Calculations on the band of the rock of CH3 bonded to Si (mixed with the antisymmetric Si-C stretch of CH3 bonded to Si; the 2nd highest in wavenumber of 3 such; 2 modes per cell) at the reacting site after the step SiMe3Cl → SiMe3* + Cl* on clean Si(100)-p(2×2) with buckled dimers (1.2 nm² surface cell) with PBEsol (remark: the product may have lower forms) yield an intensity-weighted centroid of the harmonic frequencies of 719 cm⁻¹.
Calculations on the band of the O-H stretch of hydrogen-bonded OH2 bonded to Ga (the 3rd highest in wavenumber of 5 such; one mode per cell) on GaN(0001) with 0.75 ML OH and 0.25 ML H2O on the top-layer Ga atoms (1.0 nm² surface cell) with r²SCAN+rVV10 (remark: the slab has an unscreened polarization field) yield a harmonic wavenumber of 2930 cm⁻¹ and a ν̃_harm with H replaced by ²H of 2143 cm⁻¹.
Calculations on a C–O defect pair (C_{Si}–O_{i}) in alpha-quartz silica (charge +1, C1 symmetry, local vibrational mode: the 2nd highest of 2) with r2SCAN (remark: its lab check passed, but had no case like this) yield a harmonic wavenumber of 1488 cm⁻¹ and a vibrational frequency in the harmonic approximation with the defect's C labelled as ¹³C rather than ¹²C of 1449 cm⁻¹.
Calculations on interstitial C next to interstitial H in 4H-SiC [P63mc] (4H polytype, charge 0, Cs symmetry, local vibrational mode: the 5th highest of 7, mostly of atoms other than the defect's H and C) with r2SCAN yield a harmonic wavenumber of 1049 cm⁻¹, a vibrational frequency in the harmonic approximation with the defect's C labelled as ¹³C rather than ¹²C of 1047 cm⁻¹ and a wavenumber ν̃ in the harmonic approximation (C-13 replacing one C-12 atom 1.40 Å away from the defect's C) of 1021 cm⁻¹.
With rev-vdW-DF2, we obtain for the band of the antisymmetric N-C stretch of CH3 bonded to N (mixed with the rock of CH3 bonded to N; one mode per cell) at the reacting site after the step N-H* + HfCp(NMe2)3 → N-Hf(C5H5)(NMe2)2* + HNMe2 on β-Si3N4(0001) with 6.0 NH2 and 6.0 NH per nm² (1.5 nm² cell) (remark: such values missed their lab check in r2SCAN+rVV10; the product may have lower forms) a harmonic wavenumber of 1137 cm⁻¹.
With HSE06 at r²SCAN's lattice, we obtain for a H–H defect pair (H_{i}–H_{i}) in hafnia [Pca21, No. 29] (charge 0, C1 symmetry, local vibrational mode: the 2nd highest of 4, a rattling of H2 mixed with its rotation, which is far from harmonic) a harmonic wavenumber of 1211 cm⁻¹.
Calculations on the band of the symmetric C-H stretch of CH2 bonded to C and N (2 modes per cell) at the reacting site after the step Ge-H* + Hf(NEtMe)4 → Ge-Hf(NEtMe)3* + HNEtMe on Ge(100)-(2×1)-H phase with all dimers doubly occupied as H–Ge–Ge–H (1.3 nm² surface cell) with r²SCAN+rVV10 (remark: the product may have lower forms) yield an intensity-weighted centroid of the harmonic frequencies of 2924 cm⁻¹, a Morse estimate of the anharmonic vibrational wave number of 2785 cm⁻¹ and a ν̃_harm with H replaced by ²H of 2126 cm⁻¹.
With rev-vdW-DF2, we obtain for the band of the bend of SiH bonded to two Ge and Si (2 modes per cell) at the reacting site after the step SiH2Cl2(g) → SiHCl2* + H* (at the two atoms of one dimer (bare Si and bare Si)) on clean Si0.25Ge0.75(001)-2×1 (2.5 nm² surface cell) (remark: the product may have lower forms) an intensity-weighted centroid of the harmonic frequencies of 578 cm⁻¹.
With ωB97X-D3(BJ), we obtain for gaseous AuCl3⁻ (doublet, anion of: gold trichloride) a harm. freq. (mode 1/6, ascending) of 78 cm⁻¹, a harm. freq. (mode 2/6, ascending) of 98 cm⁻¹, a harm. freq. (mode 3/6, ascending) of 105 cm⁻¹, a harm. freq. (mode 4/6, ascending) of 274 cm⁻¹, a harm. freq. (mode 5/6, ascending) of 323 cm⁻¹ and a harm. freq. (mode 6/6, ascending) of 340 cm⁻¹.
With ωB97X-D3(BJ), we obtain for gaseous BCl(OH)⁻ (singlet, in loosely held pieces, anion of: chloro(hydroxo)boron) a harm. freq. (mode 1/6, ascending) of 70 cm⁻¹, a harm. freq. (mode 2/6, ascending) of 312 cm⁻¹, a harm. freq. (mode 3/6, ascending) of 961 cm⁻¹, a harm. freq. (mode 4/6, ascending) of 984 cm⁻¹, a harm. freq. (mode 5/6, ascending) of 1428 cm⁻¹ and a harm. freq. (mode 6/6, ascending) of 1699 cm⁻¹.
Calculations on the band of the umbrella of CH3 bonded to N (2 modes per cell) at the reacting site after the step SiMe3(NMe2) → SiMe3* + NMe2* on clean α-Al2O3(0001) surface (1.4 nm² surface cell) with r²SCAN+rVV10 (remark: such values missed their lab check in r2SCAN+rVV10; the product may have lower forms) yield an intensity-weighted centroid of the harmonic frequencies of 1434 cm⁻¹ and a ν̃_harm with H replaced by ²H of 1071 cm⁻¹.